Computed values

formula, space group, case, theory, remark, result
ZrIr2Cu intermetallic, P4/mmm, -, DFT-PBEsol, "doubtful: the average over energy may be far from the value at the Fermi level itself, and can even change the other way", N(E) within ~0.4 eV of EF 0.705 states/eV per atom
Pd3Cu2, R-3m, -, DFT-r2SCAN, -, N(E) within ~0.4 eV of EF 0.875 states/eV per atom
Ta2NiRh intermetallic, P2/m, 4/4 superlattice, DFT-r2SCAN, -, average bond length from Rh to its 12 closest atoms 2.791 angstrom; average bond length from Ni to its 12 closest atoms 2.731 angstrom
ZrTiNb4Cd2 intermetallic, P-4m2, 1/1 superlattice, DFT-r2SCAN, -, heat of formation 0.1 eV per atom
SnGeSTe, R3m, -, DFT-PBEsol, doubtful, hole effective mass (harmonic mean over directions) 0.183 mₑ
NiSiGe, P4/mmm, 2/2 superlattice, DFT-r2SCAN, -, crystallographic density Dx 6.227 g cm⁻³; average nearest-neighbor distance 2.374 angstrom; cell parameter a 3.898 angstrom; lattice constant c 11.19 angstrom; average bond length from Si to its 4 closest atoms 2.330 angstrom; average bond length from Ge to its 4 closest atoms 2.472 angstrom
Na2Cu2BrClI2, P3m1, 2 + 2 superlattice, DFT-HSE06, -, hole effective mass (harmonic mean over directions) 0.702 mₑ
TiW2N, P4/nmm, -, DFT-PBEsol, -, V/N 13 Å³ per atom
InSn intermetallic, P-3m1, 4/4 superlattice, DFT-HSE06, -, V/N 27 Å³ per atom
Cu2AuGaSe2S2, Fmm2, 1/1 superlattice, DFT-PBEsol, -, N(E) within ~0.4 eV of EF 0.555 states/eV per atom
copper tin bismuth antimonide (Cu4Sn2BiSb), P-6m2, 1/1 superlattice, vdW-DF-cx, -, N(E) within ~0.4 eV of EF 0.385 states/eV per atom
BaSrPb4 intermetallic, P2/m, 1/1 superlattice, DFT (LDA), -, modulus of rigidity (Hill average) 18.08 GPa; Hill-averaged Young's modulus 46.72 GPa; VRH Poisson's ratio 0.292; longitudinal wave velocity of the polycrystalline aggregate 2.674 km/s; polycrystalline transverse sound velocity 1.449 km/s; Debye characteristic temperature from elastic data 148.8 K
silver scandium aluminum oxide (Ag2ScAlO4), P2/m, 3/3 superlattice, DFT (LDA), -, calculated band gap Eg 1.6 eV
Y2AgMg intermetallic, Fm-3m, -, DFT-r2SCAN, -, V/N 26 Å³ per atom
Sr2Ag4ZnGe3, P-4m2, -, revTPSS, -, N(E) within ~0.4 eV of EF 0.445 states/eV per atom
cobalt nickel sulfide (CoNi3S4), P-43m, -, PET-OMat-S (machine-learned potential), -, modulus of rigidity (Hill average) 19.03 GPa; Hill-averaged Young's modulus 49.65 GPa; elastic stiffness constant C11 79.78 GPa; elastic stiffness constant C12 23.58 GPa; elastic stiffness constant C44 14.59 GPa; highest Gamma-point phonon wavenumber of the calculated cell 344.5 1/cm
Sc4Mn2Fe2Si3Ge, Pm, 4 + 4 superlattice, DFT-PBEsol, -, N(E) within ~0.4 eV of EF 0.798 states/eV per atom; spin polarization near the Fermi level -11.71 %; largest local magnetic moment (spin contribution) 1.634 μ_B
manganese ruthenium antimonide (MnRu2Sb), P4/mmm, -, DFT-r2SCAN, doubtful: it includes the strain energy of another functional's geometry, heat of formation -0.2 eV per atom
ZnInPO, Pmc2_1, -, DFT-r2SCAN, -, 589 nm reflectivity 26.24 %; refractive index at a wavelength of 589 nm 2.989; absorption index k at 589 nm 0.545; refractive index at a wavelength of 193 nm 1.929; absorption index k at 193 nm 2.008
YPt2Ga2 intermetallic, P4/nmm, -, TPSS, doubtful: it includes the strain energy of another functional's geometry, heat of formation -0.9 eV per atom
SnSe, P21/m, -, r2SCAN+rVV10, -, average bond length from Se to its 5 closest atoms 2.995 angstrom
Rb2InGaAs2H2, P3m1, 2/2 superlattice, MS0, doubtful: it includes the strain energy of another functional's geometry, heat of formation -0.4 eV per atom
aluminum bismuth telluride (Al3BiTe2), I4/mmm, -, DFT-r2SCAN, -, cell parameter a 4.147 angstrom; lattice constant c 17.61 angstrom; crystallographic density Dx 5.980 g cm⁻³; average nearest-neighbor distance 2.899 angstrom; average bond length from Bi to its 6 closest atoms 2.930 angstrom
In2SbAs, Cm, -, PET-OMat-S (machine-learned potential), -, heat of formation -0.2 eV per atom